Computed values

1. PbZnSeTe (#10): PBEsol formation energy -0.31 eV/atom